Computed values

compound & space group & method & result \\
\hline
LiNiZnGa & F-43m & r2SCAN & orbital-resolved DOS at E_F for Ni 3d (eV⁻¹ per Ni atom) 0.48; orbital-resolved DOS at E_F for Zn 3d (eV⁻¹ per Zn atom) 0.013; orbital-resolved DOS at E_F for Ga 4s (eV⁻¹ per Ga atom) 0.049; orbital-resolved DOS at E_F for Ga 4p (eV⁻¹ per Ga atom) 0.48 \\
V3FeRu4 & R-3m, #166 & r2SCAN & orbital-resolved DOS at E_F for V 3d (eV⁻¹ per V atom) 1.05; orbital-resolved DOS at E_F for Fe 3d (eV⁻¹ per Fe atom) 1.16; orbital-resolved DOS at E_F for Ru 4d (eV⁻¹ per Ru atom) 0.35 \\
KCa(CO3)2 & C2/c & r2SCAN & orbital-resolved DOS at E_F for Ca 3d (eV⁻¹ per Ca atom) 0.063; orbital-resolved DOS at E_F for C 2p (eV⁻¹ per C atom) 0.002; orbital-resolved DOS at E_F for O 2p (eV⁻¹ per O atom) 0.55 \\
PuGe2 & I4_1/amd, #141 & r2SCAN & orbital-resolved DOS at E_F for Pu 6d (eV⁻¹ per Pu atom) 0.40; orbital-resolved DOS at E_F for Pu 5f (eV⁻¹ per Pu atom) 1.08; orbital-resolved DOS at E_F for Ge 4s (eV⁻¹ per Ge atom) 0.025; orbital-resolved DOS at E_F for Ge 4p (eV⁻¹ per Ge atom) 0.15 \\
Sr2MgAu4Si3 & P-4m2, #115 & r2SCAN & orbital-resolved DOS at E_F for Sr 4d (eV⁻¹ per Sr atom) 0.59; orbital-resolved DOS at E_F for Au 5d (eV⁻¹ per Au atom) 0.12; orbital-resolved DOS at E_F for Si 3p (eV⁻¹ per Si atom) 0.50 \\
Sr3Ni2Zn2P4 & P-3m1 & r2SCAN & orbital-resolved DOS at E_F for Sr 4d (eV⁻¹ per Sr atom) 0.16; orbital-resolved DOS at E_F for Ni 3d (eV⁻¹ per Ni atom) 1.20; orbital-resolved DOS at E_F for Zn 3d (eV⁻¹ per Zn atom) 0.002; orbital-resolved DOS at E_F for P 3p (eV⁻¹ per P atom) 0.29 \\
PtAuIn4 & P4/mmm, #123 & r2SCAN & orbital-resolved DOS at E_F for Pt 5d (eV⁻¹ per Pt atom) 0.19; orbital-resolved DOS at E_F for Au 5d (eV⁻¹ per Au atom) 0.071; orbital-resolved DOS at E_F for In 5s (eV⁻¹ per In atom) 0.076; orbital-resolved DOS at E_F for In 5p (eV⁻¹ per In atom) 0.32 \\
ErMnSi & Pnma, #62 & r2SCAN & orbital-resolved DOS at E_F for Er 5d (eV⁻¹ per Er atom) 0.97; orbital-resolved DOS at E_F for Mn 3d (eV⁻¹ per Mn atom) 0.88; orbital-resolved DOS at E_F for Si 3p (eV⁻¹ per Si atom) 0.16 \\
TiPd6Cu2 & C2/m, #12 & r2SCAN & orbital-resolved DOS at E_F for Ti 3d (eV⁻¹ per Ti atom) 0.63; orbital-resolved DOS at E_F for Pd 4d (eV⁻¹ per Pd atom) 0.28; orbital-resolved DOS at E_F for Cu 3d (eV⁻¹ per Cu atom) 0.10 \\
PdPt2Sn4 & C2/m, #12 & r2SCAN & orbital-resolved DOS at E_F for Pd 4d (eV⁻¹ per Pd atom) 0.19; orbital-resolved DOS at E_F for Pt 5d (eV⁻¹ per Pt atom) 0.22; orbital-resolved DOS at E_F for Sn 5s (eV⁻¹ per Sn atom) 0.072; orbital-resolved DOS at E_F for Sn 5p (eV⁻¹ per Sn atom) 0.39 \\
La2Al3 & Cmce, #64 & r2SCAN & orbital-resolved DOS at E_F for La 5d (eV⁻¹ per La atom) 0.90; orbital-resolved DOS at E_F for La 4f (eV⁻¹ per La atom) 0.088; orbital-resolved DOS at E_F for Al 3p (eV⁻¹ per Al atom) 0.36 \\
MgZrPdAu & F-43m, #216 & r2SCAN & orbital-resolved DOS at E_F for Zr 4d (eV⁻¹ per Zr atom) 1.34; orbital-resolved DOS at E_F for Pd 4d (eV⁻¹ per Pd atom) 0.27; orbital-resolved DOS at E_F for Au 5d (eV⁻¹ per Au atom) 0.13 \\
Ag2Au3 & C2/m, #12 & r2SCAN & orbital-resolved DOS at E_F for Ag 4d (eV⁻¹ per Ag atom) 0.041; orbital-resolved DOS at E_F for Au 5d (eV⁻¹ per Au atom) 0.072 \\
Ti2Rh5Ga & Pbam, #55 & r2SCAN & orbital-resolved DOS at E_F for Ti 3d (eV⁻¹ per Ti atom) 0.26; orbital-resolved DOS at E_F for Rh 4d (eV⁻¹ per Rh atom) 0.68; orbital-resolved DOS at E_F for Ga 4s (eV⁻¹ per Ga atom) 0.016; orbital-resolved DOS at E_F for Ga 4p (eV⁻¹ per Ga atom) 0.18 \\
MgGa & C2/m, #12 & r2SCAN & orbital-resolved DOS at E_F for Ga 4s (eV⁻¹ per Ga atom) 0.094; orbital-resolved DOS at E_F for Ga 4p (eV⁻¹ per Ga atom) 0.42 \\
NbIrSi & Pnma, #62 & r2SCAN & orbital-resolved DOS at E_F for Nb 4d (eV⁻¹ per Nb atom) 0.33; orbital-resolved DOS at E_F for Ir 5d (eV⁻¹ per Ir atom) 0.18; orbital-resolved DOS at E_F for Si 3p (eV⁻¹ per Si atom) 0.038 \\
CaNi4Ir2 & I4/mmm, #139 & r2SCAN & orbital-resolved DOS at E_F for Ca 3d (eV⁻¹ per Ca atom) 0.11; orbital-resolved DOS at E_F for Ni 3d (eV⁻¹ per Ni atom) 0.72; orbital-resolved DOS at E_F for Ir 5d (eV⁻¹ per Ir atom) 0.74 \\
Y4ZnGa3 & Pmm2, #25 & r2SCAN & orbital-resolved DOS at E_F for Y 4d (eV⁻¹ per Y atom) 0.93; orbital-resolved DOS at E_F for Zn 3d (eV⁻¹ per Zn atom) 0.018; orbital-resolved DOS at E_F for Ga 4s (eV⁻¹ per Ga atom) 0.009; orbital-resolved DOS at E_F for Ga 4p (eV⁻¹ per Ga atom) 0.36 \\
CaAg4ZnGa2 & R-3m, #166 & r2SCAN & orbital-resolved DOS at E_F for Ca 3d (eV⁻¹ per Ca atom) 0.44; orbital-resolved DOS at E_F for Ag 4d (eV⁻¹ per Ag atom) 0.054; orbital-resolved DOS at E_F for Zn 3d (eV⁻¹ per Zn atom) 0.005; orbital-resolved DOS at E_F for Ga 4s (eV⁻¹ per Ga atom) 0.061; orbital-resolved DOS at E_F for Ga 4p (eV⁻¹ per Ga atom) 0.58 \\
Pt2GaBi & P21/m & r2SCAN & orbital-resolved DOS at E_F for Pt 5d (eV⁻¹ per Pt atom) 0.31; orbital-resolved DOS at E_F for Ga 4s (eV⁻¹ per Ga atom) 0.091; orbital-resolved DOS at E_F for Ga 4p (eV⁻¹ per Ga atom) 0.27; orbital-resolved DOS at E_F for Bi 6s (eV⁻¹ per Bi atom) 0.067; orbital-resolved DOS at E_F for Bi 6p (eV⁻¹ per Bi atom) 0.50 \\
Y4ZnS3 & I4/mmm, #139 & r2SCAN & orbital-resolved DOS at E_F for Y 4d (eV⁻¹ per Y atom) 0.44; orbital-resolved DOS at E_F for Zn 3d (eV⁻¹ per Zn atom) 0.009; orbital-resolved DOS at E_F for S 3p (eV⁻¹ per S atom) 0.046 \\
Tm2Ni2Sn & P4/mbm & r2SCAN & orbital-resolved DOS at E_F for Tm 5d (eV⁻¹ per Tm atom) 0.57; orbital-resolved DOS at E_F for Ni 3d (eV⁻¹ per Ni atom) 0.36; orbital-resolved DOS at E_F for Sn 5s (eV⁻¹ per Sn atom) 0.026; orbital-resolved DOS at E_F for Sn 5p (eV⁻¹ per Sn atom) 0.35 \\
Mg2Au4Sn & C2/m, #12 & r2SCAN & orbital-resolved DOS at E_F for Au 5d (eV⁻¹ per Au atom) 0.060; orbital-resolved DOS at E_F for Sn 5s (eV⁻¹ per Sn atom) 0.071; orbital-resolved DOS at E_F for Sn 5p (eV⁻¹ per Sn atom) 0.41 \\
SrLaAu2 & Fm-3m, #225 & r2SCAN & orbital-resolved DOS at E_F for Sr 4d (eV⁻¹ per Sr atom) 0.67; orbital-resolved DOS at E_F for La 5d (eV⁻¹ per La atom) 1.06; orbital-resolved DOS at E_F for La 4f (eV⁻¹ per La atom) 0.18; orbital-resolved DOS at E_F for Au 5d (eV⁻¹ per Au atom) 0.083 \\
HfTiCoRh & F-43m & r2SCAN & orbital-resolved DOS at E_F for Hf 5d (eV⁻¹ per Hf atom) 0.55; orbital-resolved DOS at E_F for Ti 3d (eV⁻¹ per Ti atom) 1.11; orbital-resolved DOS at E_F for Co 3d (eV⁻¹ per Co atom) 0.21; orbital-resolved DOS at E_F for Rh 4d (eV⁻¹ per Rh atom) 0.32 \\
MnCu5Sn2 & P4/mmm, #123 & r2SCAN & orbital-resolved DOS at E_F for Mn 3d (eV⁻¹ per Mn atom) 0.49; orbital-resolved DOS at E_F for Cu 3d (eV⁻¹ per Cu atom) 0.069; orbital-resolved DOS at E_F for Sn 5s (eV⁻¹ per Sn atom) 0.059; orbital-resolved DOS at E_F for Sn 5p (eV⁻¹ per Sn atom) 0.30 \\
ZrTi2In4 & I4/mmm, #139 & r2SCAN & orbital-resolved DOS at E_F for Zr 4d (eV⁻¹ per Zr atom) 1.46; orbital-resolved DOS at E_F for Ti 3d (eV⁻¹ per Ti atom) 1.18; orbital-resolved DOS at E_F for In 5s (eV⁻¹ per In atom) 0.013; orbital-resolved DOS at E_F for In 5p (eV⁻¹ per In atom) 0.17 \\
CaLaPt2 & Amm2, #38 & r2SCAN & orbital-resolved DOS at E_F for Ca 3d (eV⁻¹ per Ca atom) 0.28; orbital-resolved DOS at E_F for La 5d (eV⁻¹ per La atom) 0.72; orbital-resolved DOS at E_F for La 4f (eV⁻¹ per La atom) 0.069; orbital-resolved DOS at E_F for Pt 5d (eV⁻¹ per Pt atom) 0.11 \\
Y2HfSi2 & P4/mbm & r2SCAN & orbital-resolved DOS at E_F for Y 4d (eV⁻¹ per Y atom) 0.75; orbital-resolved DOS at E_F for Hf 5d (eV⁻¹ per Hf atom) 1.55; orbital-resolved DOS at E_F for Si 3p (eV⁻¹ per Si atom) 0.22 \\
VMnGa & P6_3/mmc, #194 & r2SCAN & orbital-resolved DOS at E_F for V 3d (eV⁻¹ per V atom) 0.95; orbital-resolved DOS at E_F for Mn 3d (eV⁻¹ per Mn atom) 0.41; orbital-resolved DOS at E_F for Ga 4s (eV⁻¹ per Ga atom) 0.026; orbital-resolved DOS at E_F for Ga 4p (eV⁻¹ per Ga atom) 0.22 \\
Cr4GaC2S & P-6m2, #187 & r2SCAN & orbital-resolved DOS at E_F for Cr 3d (eV⁻¹ per Cr atom) 0.38; orbital-resolved DOS at E_F for Ga 4s (eV⁻¹ per Ga atom) 0.009; orbital-resolved DOS at E_F for Ga 4p (eV⁻¹ per Ga atom) 0.26; orbital-resolved DOS at E_F for C 2p (eV⁻¹ per C atom) 0.035; orbital-resolved DOS at E_F for S 3p (eV⁻¹ per S atom) 0.021 \\
Mg2Rh3Sb & P-3m1, #164 & r2SCAN & orbital-resolved DOS at E_F for Rh 4d (eV⁻¹ per Rh atom) 0.47; orbital-resolved DOS at E_F for Sb 5s (eV⁻¹ per Sb atom) 0.027; orbital-resolved DOS at E_F for Sb 5p (eV⁻¹ per Sb atom) 0.36 \\